Task: estimate the HSE06 result for Be on Ga's site in β-Ga2O3 (C2/m) (charge 0, spin 1/2, on the Ga site with 4 O at a mean 1.84 Å, about Cs symmetry, nucleus: Ga with 6 O at 1.94 to 2.09 Å, 4.19 Å from the atom with the most spin, mean of 2 alike) (remark: the isotropic part lacks core polarization).
Answer: ⁶⁹Ga A-tensor eigenvalue of least magnitude -2.64 MHz, intermediate-magnitude principal value of the ⁶⁹Ga hyperfine tensor -3.24 MHz and principal value of A(⁶⁹Ga) with the greatest magnitude -3.39 MHz